ScAg5 in P4/mmm was studied in WC, where its density of states within about 0.2 eV of the Fermi level equals 0.425 states/eV per atom.
Mo2RuNi in Pmm2 was studied in DFT (r2SCAN), where its density of states within about 0.2 eV of the Fermi level equals 0.977 states/eV per atom, its mean Fermi velocity equals 3.598 10⁵ m/s, its Drude plasma energy (mean over directions) equals 5.605 eV, its resistivity times mean free path, ρλ (mean over directions) equals 6.960 10⁻¹⁶ Ω m² and its energy relative to the P4/mmm structure equals 62.94 meV/atom.
Within hybrid DFT (HSE06), TiIrAl5 in P4/mmm is found to have a density of states within about 0.2 eV of the Fermi level of 0.302 states/eV per atom, a shear modulus (Hill average) of 71.61 GPa, a Young's modulus (Hill average) of 181.2 GPa, an elastic constant C11 of 247.7 GPa, an elastic constant C12 of 55.98 GPa and an elastic constant C13 of 78.11 GPa.
Within hybrid DFT (HSE06), Y2CoPtB in P4/mmm (+3% biaxial strain in the (110) plane) is found to have a density of states within about 0.2 eV of the Fermi level of 0.450 states/eV per atom, an energy relative to the unstrained cell of 22.73 meV/atom and a mean in-plane stress, positive in tension of 6.285 GPa.
TiNb2V in F-43m was studied in DFT-LDA, where its density of states within about 0.2 eV of the Fermi level equals 1.964 states/eV per atom, its mean Fermi velocity equals 3.472 10⁵ m/s, its Drude plasma energy (mean over directions) equals 6.918 eV and its resistivity times mean free path, ρλ (mean over directions) equals 4.133 10⁻¹⁶ Ω m².
Zr2TiSb in P4/mmm, #123 was studied in DFT (PBEsol), where its density of states within about 0.2 eV of the Fermi level equals 1.114 states/eV per atom, its mean Fermi velocity equals 3.244 10⁵ m/s, its shear modulus (Hill average) equals 40.98 GPa, its Young's modulus (Hill average) equals 110.1 GPa, its elastic constant C11 equals 133.0 GPa and its elastic constant C12 equals 113.9 GPa.
SrMgZn2Ge2 in P-3m1 (-2.4% biaxial strain in the (0001) plane) was studied in SOGGA, where its density of states within about 0.2 eV of the Fermi level equals 0.177 states/eV per atom, its energy relative to the unstrained cell equals 10.92 meV/atom and its mean in-plane stress, positive in tension equals -3.799 GPa.
InGa2N2As in P3m1, #156 was studied in OFR2, where its density of states within about 0.2 eV of the Fermi level equals 0.093 states/eV per atom.
Within DFT (r2SCAN), Rb2NaZnF6 in Fm-3m, #225 (at the lattice parameters of K2NaZnF6) (remark: doubtful: the average over energy may be far from the value at the Fermi level itself, and can even change the other way) is found to have a density of states within about 0.2 eV of the Fermi level of 0.842 states/eV per atom.
Within DFT (r2SCAN), Sr2YS3 in P-3m1, #164 (at the lattice parameters of Ca2YS3) is found to have a density of states within about 0.2 eV of the Fermi level of 0.210 states/eV per atom, a Drude plasma energy (mean over directions) of 3.547 eV, a Drude plasma energy (in the basal plane) of 4.157 eV, a Drude plasma energy (along c) of 1.789 eV, a resistivity times mean free path, ρλ (mean over directions) of 28.31 10⁻¹⁶ Ω m² and a resistivity times mean free path, ρλ (in the basal plane) of 20.71 10⁻¹⁶ Ω m².
V2Fe in C2/c (on the lattice of Mn2Fe) was studied in DFT (PBEsol), where its density of states within about 0.2 eV of the Fermi level equals 1.301 states/eV per atom.
NbFe4Pd in F-43m, #216 was studied in hybrid DFT (HSE06), where its density of states within about 0.2 eV of the Fermi level equals 0.596 states/eV per atom, its spin polarisation near the Fermi level equals -33.97 % and its largest spin moment on one atom equals 3.009 μB.
AgIn2 in Fm-3m, #225 (at the lattice parameters of CuIn2) was studied in hybrid DFT (HSE06), where its density of states within about 0.2 eV of the Fermi level equals 0.274 states/eV per atom and its mean Fermi velocity equals 15.46 10⁵ m/s.
Within MS-B86bl, Ru2PtAl3 in Cmmm is found to have a density of states within about 0.2 eV of the Fermi level of 0.240 states/eV per atom.
B11 TiAu (+2.4% [001] uniaxial strain) was studied in r2SCAN+SOC, where its density of states within about 0.2 eV of the Fermi level equals 0.497 states/eV per atom, its mean Fermi velocity equals 4.443 10⁵ m/s, its energy relative to the unstrained cell equals 3.448 meV/atom and its uniaxial stress, positive in tension equals 2.647 GPa.
V2CP MAX phase in P63/mmc was studied in HISS+SOC, where its density of states within about 0.2 eV of the Fermi level equals 0.267 states/eV per atom.
Al6ZrSn in Amm2 was studied in DFT (PBEsol) (remark: doubtful), where its density of states within about 0.2 eV of the Fermi level equals 0.407 states/eV per atom.
Within DFT (PBEsol), Sr2NiAuN in P4/mmm is found to have a density of states within about 0.2 eV of the Fermi level of 0.475 states/eV per atom, a shear modulus (Hill average) of 38.05 GPa, a Young's modulus (Hill average) of 97.47 GPa, an elastic constant C11 of 125.8 GPa, an elastic constant C12 of 28.00 GPa and an elastic constant C13 of 38.22 GPa.
AgB in I4/mmm, #139 was studied in hybrid DFT (HSE06), where its density of states within about 0.2 eV of the Fermi level equals 0.233 states/eV per atom and its mean Fermi velocity equals 9.778 10⁵ m/s.
Cu2GeTe3 in Imm2, #44 was studied in hybrid DFT (HSE06), where its density of states within about 0.2 eV of the Fermi level equals 0.065 states/eV per atom.
Within HISS, LaPt2As2 in I4/mmm, #139 is found to have a density of states within about 0.2 eV of the Fermi level of 0.366 states/eV per atom.
ZrRh2 in Fd-3m, #227 was studied in TM, where its density of states within about 0.2 eV of the Fermi level equals 1.044 states/eV per atom.
Within hybrid DFT (HSE06), TiHfMoSi6 in P2 is found to have a density of states within about 0.2 eV of the Fermi level of 0.208 states/eV per atom.
Within HSE12s, TaRhPt in P63/mmc, #194 is found to have a density of states within about 0.2 eV of the Fermi level of 0.285 states/eV per atom, a shear modulus (Hill average) of 83.67 GPa, a Young's modulus (Hill average) of 228.5 GPa, an elastic constant C11 of 437.6 GPa, an elastic constant C12 of 248.6 GPa and an elastic constant C13 of 180.5 GPa.
Ca3Cd2As4 in C2/m was studied in GAM, where its density of states within about 0.2 eV of the Fermi level equals 0.138 states/eV per atom.
Within HISS+SOC, W2Al in P-3m1, #164 is found to have a density of states within about 0.2 eV of the Fermi level of 0.391 states/eV per atom and a mean Fermi velocity of 6.928 10⁵ m/s.
TiPt2S2Se4 in P3m1 was studied in DFT-LDA, where its density of states within about 0.2 eV of the Fermi level equals 0.324 states/eV per atom.
Within TASK, MgLu2N in P63/mmc, #194 (at the lattice parameters of MgSc2N) is found to have a density of states within about 0.2 eV of the Fermi level of 0.795 states/eV per atom.
Within PBEsol+SOC, HfTiSi in Fmmm, #69 is found to have a density of states within about 0.2 eV of the Fermi level of 0.515 states/eV per atom.
TiPtSi in P63mc, #186 (at the lattice parameters of TiCoSi) was studied in hybrid DFT (HSE06), where its density of states within about 0.2 eV of the Fermi level equals 0.260 states/eV per atom.
Y3PdAg2 in P-3m1, #164 was studied in DFT-LDA, where its density of states within about 0.2 eV of the Fermi level equals 0.671 states/eV per atom.
Within DFT (PBEsol), CaLa2Ir in R3m, #160 (at 4 GPa) is found to have a density of states within about 0.2 eV of the Fermi level of 1.140 states/eV per atom and a mean Fermi velocity of 2.652 10⁵ m/s.